Calculated properties

Crystal & Symmetry & Case & Functional & Remark & Result \\
\hline
4H-SiC & P63mc & N on C's site next to P on Si's site, in its lowest form at each charge & DD-r2SCAN & the pair may not be bound; not checked against measurements & lowest principal value of the elastic dipole (positive if it expands the crystal) (charge +2, Fermi level at the valence band top) -13.2 eV; middle principal value of the elastic dipole (positive if it expands the crystal) (charge +2, Fermi level at the valence band top) -4.1 eV; highest principal value of the elastic dipole (positive if it expands the crystal) (charge +2, Fermi level at the valence band top) -3.8 eV \\
zinc-blende SiGe & - & vacancy-F pair (Vac$_\text{Ge}$–F$_\text{i}$), alloy with ordered site occupancies, energetically preferred defect structure taken separately for each charge & HSE06 & not checked against measurements & lowest principal value of the elastic dipole (positive if it expands the crystal) (charge -2, Fermi level at the valence band top) -8.0 eV; middle principal value of the elastic dipole (positive if it expands the crystal) (charge -2, Fermi level at the valence band top) -1.0 eV; highest principal value of the elastic dipole (positive if it expands the crystal) (charge -2, Fermi level at the valence band top) 4.4 eV \\
monoclinic HfO$_{2}$ & No. 14 & Os dopant on a Hf site (Os$_\text{Hf}$), most favourable atomic arrangement for each defect charge & r2SCAN & the supercell may bias an open shell's anisotropy; not checked against measurements & lowest principal value of the elastic dipole (positive if it expands the crystal) (charge -1, Fermi level at the valence band top) -4.7 eV; middle principal value of the elastic dipole (positive if it expands the crystal) (charge -1, Fermi level at the valence band top) 1.3 eV; highest principal value of the elastic dipole (positive if it expands the crystal) (charge -1, Fermi level at the valence band top) 5.1 eV \\
beta-Si$_{3}$N$_{4}$ & - & Mn dopant on a Si site (Mn$_\text{Si}$), most favourable atomic arrangement for each defect charge & DD-r2SCAN & the supercell may bias an open shell's anisotropy; not checked against measurements & lowest principal value of the elastic dipole (positive if it expands the crystal) (charge 0) 3.2 eV; middle principal value of the elastic dipole (positive if it expands the crystal) (charge 0) 4.7 eV; highest principal value of the elastic dipole (positive if it expands the crystal) (charge 0) 14.5 eV \\